amorphous InGaZnO4, Zn atom (neighbours O at 1.86, 1.94 and 2.02 Å; nearest metal Zn at 2.84 Å; 2.21 Å from the defect) at an O vacancy with one H 3.5 Å away (charge 0; as H on metal; the missing O was bonded to 1 In, 1 Ga and 2 Zn; the metals nearest to the vacant site are Zn at 1.6 Å, Ga at 2.1 Å, Zn at 2.2 Å, Zn at 2.2 Å and Zn at 3.6 Å) | LAK on r2SCAN geometries (remark: a learned potential made the glass; this form is never the stable one in HSE06) | s-projected atomic spin population (PAW sphere): 0.012 electrons | p contribution to the atom's net spin in its projector augmented-wave (PAW) sphere: 0.027 electrons | nd↑ − nd↓ in the atom's PAW sphere: 0.010 electrons
amorphous In-Ga-Zn oxide (In:Ga:Zn = 3:1:1), Zn atom (neighbours O at 1.93, 1.96 and 2.03 Å; H at 1.75 Å; nearest metal Ga at 2.89 Å; 1.75 Å from the defect) at an O vacancy with one H 2.2 Å away (charge 0; as H on metal; the missing O was bonded to 2 In and 1 Ga; the metals nearest to the vacant site are In at 1.7 Å, Ga at 1.9 Å, In at 2.9 Å, Zn at 3.2 Å and In at 3.4 Å) | HSE06 on r2SCAN geometries (remark: a learned potential made the glass; it may ionize in a larger cell; this form is never the stable one in HSE06) | s-projected atomic spin population (PAW sphere): 0.013 electrons | p contribution to the atom's net spin in its projector augmented-wave (PAW) sphere: 0.020 electrons | nd↑ − nd↓ in the atom's PAW sphere: 0.008 electrons
amorphous phase of In-Ga-Zn-O with 1:1:2 cation stoichiometry, In atom (neighbours O at 2.09, 2.12, 2.14, 2.16 and 2.37 Å; nearest metal Ga at 3.08 Å; 4.77 Å from the defect) at an O vacancy with one H 4.7 Å away (charge 0; as H on metal; the missing O was bonded to 1 In and 2 Zn; the metals nearest to the vacant site are In at 1.6 Å, Zn at 2.2 Å, Zn at 2.4 Å, Zn at 3.1 Å and Ga at 3.4 Å) | LAK on r2SCAN geometries (remark: a learned potential made the glass; it may ionize in a larger cell; this form is never the stable one in HSE06) | s-projected atomic spin population (PAW sphere): 0.009 electrons | p contribution to the atom's net spin in its projector augmented-wave (PAW) sphere: 0.004 electrons | nd↑ − nd↓ in the atom's PAW sphere: 0.001 electrons
a-In-Zn-O (cation ratio In:Zn = 1:5), O atom (neighbours Zn at 1.95 Å (which has 4 O), Zn at 1.96 Å (5 O), Zn at 1.99 Å (4 O), In at 2.15 Å (4 O); 3.33 Å from the defect) at an O vacancy holding one H (charge 0; as H on metal; the missing O was bonded to 2 In and 1 Zn; nearest metals Zn at 2.0 Å, In at 2.1 Å, In at 2.6 Å, Zn at 2.8 Å and Zn at 3.0 Å) | r2SCAN (remark: a learned potential made the glass; it may ionize in a larger cell; this form is never the stable one in HSE06) | s-projected atomic spin population (PAW sphere): 0.003 electrons | p contribution to the atom's net spin in its projector augmented-wave (PAW) sphere: 0.035 electrons
amorphous phase of In-Ga-Zn-O with 2:1:1 cation stoichiometry, In atom (neighbours O at 2.10, 2.19, 2.20, 2.21 and 2.28 Å; H at 2.01 Å; nearest metal Zn at 3.17 Å; 2.01 Å from the defect) at an O vacancy holding one H (charge 0; as H on metal; the missing O was bonded to 3 In and 1 Zn; nearest metals In at 2.0 Å, In at 2.1 Å, In at 2.4 Å, Zn at 2.5 Å and Zn at 3.5 Å) | r2SCAN (remark: a learned potential made the glass; it may ionize in a larger cell; this form is never the stable one in HSE06) | s-projected atomic spin population (PAW sphere): 0.021 electrons | p contribution to the atom's net spin in its projector augmented-wave (PAW) sphere: 0.018 electrons | nd↑ − nd↓ in the atom's PAW sphere: 0.008 electrons
amorphous In-Ga-Zn oxide (In:Ga:Zn = 2:3:1), O atom (neighbours Ga at 1.82 Å (which has 3 O), Zn at 2.00 Å (4 O), In at 2.11 Å (5 O); 2.86 Å from the defect) at an O vacancy holding one H (charge 0; as H on metal; the missing O was bonded to 1 In, 2 Ga and 1 Zn; nearest metals Ga at 1.9 Å, Zn at 2.1 Å, Ga at 2.5 Å, In at 2.7 Å and Ga at 3.3 Å) | r2SCAN (remark: a learned potential made the glass; it may ionize in a larger cell; this form is never the stable one in HSE06) | s-projected atomic spin population (PAW sphere): 0.006 electrons | p contribution to the atom's net spin in its projector augmented-wave (PAW) sphere: 0.034 electrons
amorphous Ga2O3, Ga atom (neighbours O at 1.86, 1.96, 1.97, 1.97 and 2.01 Å; nearest metal Ga at 3.04 Å; 4.2 Å from the defect) at an O vacancy holding one H (charge 0; as H on metal; the missing O was bonded to 4 Ga; nearest metals Ga at 1.7 Å, Ga at 2.2 Å, Ga at 2.2 Å, Ga at 2.3 Å and Ga at 3.4 Å) | HSE06 on r2SCAN geometries (remark: a learned potential made the glass; this form is never the stable one in HSE06) | s-projected atomic spin population (PAW sphere): 0.004 electrons | p contribution to the atom's net spin in its projector augmented-wave (PAW) sphere: 0.003 electrons | nd↑ − nd↓ in the atom's PAW sphere: 0.001 electrons
a-In-Zn-O (cation ratio In:Zn = 1:2), Zn atom (neighbours O at 1.92, 1.94 and 1.97 Å; nearest metal Zn at 2.75 Å; 1.89 Å from the defect) at an O vacancy with one H 2.7 Å away (charge 0; as H on metal; the missing O was bonded to 1 In and 3 Zn; the metals nearest to the vacant site are Zn at 1.8 Å, Zn at 1.9 Å, Zn at 1.9 Å, In at 2.6 Å and In at 2.9 Å) | LAK on r2SCAN geometries (remark: a learned potential made the glass; it may ionize in a larger cell; this form is never the stable one in HSE06) | s-projected atomic spin population (PAW sphere): 0.026 electrons | p contribution to the atom's net spin in its projector augmented-wave (PAW) sphere: 0.043 electrons | nd↑ − nd↓ in the atom's PAW sphere: 0.014 electrons